{"compound": "SnAl4Pt", "space_group": "#123", "method": "RPA@r²SCAN", "formation enthalpy [eV/atom]": -0.4}
{"compound": "Cd4Se2STe", "space_group": "#121", "method": "PET-OMat-S (machine-learned potential)", "volume per atom [A^3/atom]": 30}
{"compound": "SnPtHf6", "space_group": "#147", "system": "ε_biax = +4.5% in the (0001) plane, all other strains zero", "method": "DFT (r2SCAN)", "electronic DOS in a window of about ±0.4 eV centered on the Fermi energy [states/eV per atom]": 0.824, "E(ε) − E(0) [meV per atom]": 68.84, "average in-plane normal stress (+ tensile, − compressive) [GPa]": 10.78}
{"compound": "Ti2H3Br3", "space_group": "#38", "method": "rev-vdW-DF2", "magnetization M [μB/atom]": 0.1}
{"compound": "Fe2PdAl2B2", "space_group": "Cmmm", "method": "hybrid DFT (HSE06)", "calculated electronic band gap [eV]": 0.0}
{"compound": "SnInCuTeSe3", "space_group": "#1", "system": "+2.4% uniaxial deformation along [010]", "method": "hybrid DFT (HSE06)", "lattice parameter along the a axis [Å]": 5.985, "b lattice parameter [Å]": 5.762, "c [Å]": 7.051, "theoretical density [g/cm^3]": 5.448, "mean nearest-neighbour distance [Å]": 2.533, "d_min(Cu–first shell) [Å]": 2.479}
{"compound": "Ag2CuF4", "space_group": "Cmce", "system": "-0.5% biaxial strain in the (001) plane", "method": "DFT (r2SCAN)", "hole conductivity effective mass (directional harmonic mean) [m_0]": 1.734, "largest atomic spin magnetic moment [μ_B]": 0.714, "E(ε) − E(0) [meV per atom]": 0.168, "average in-plane normal stress (+ tensile, − compressive) [GPa]": -0.329}
{"compound": "Ca3STe2", "space_group": "#164", "method": "DFT-LDA", "elastic stiffness c13 [GPa]": 33.53, "elastic stiffness c33 [GPa]": 84.08, "elastic stiffness c44 [GPa]": 41.71, "isotropic Poisson ratio (VRH)": 0.231, "longitudinal acoustic velocity (polycrystalline average) [km/s]": 4.782, "polycrystalline transverse sound velocity [km/s]": 2.829}
{"compound": "GaInLu2C2O2", "space_group": "#156", "method": "DFT (PBEsol)", "remark": "without LO-TO splitting", "highest phonon wavenumber at q = 0 (without LO–TO splitting) [cm-1]": 619}
{"compound": "NbW2MoS8", "space_group": "P3m1", "method": "N12", "electronic DOS in a window of about ±0.4 eV centered on the Fermi energy [states/eV per atom]": 0.202}
{"compound": "C20H14MnO10", "space_group": "#2", "method": "CAM-B3LYP", "largest atomic spin magnetic moment [μ_B]": 4.591}
{"compound": "HfNb3Co8Ru4", "space_group": "Pm-3m", "method": "AM05", "magnetization M [μB/atom]": 0.7}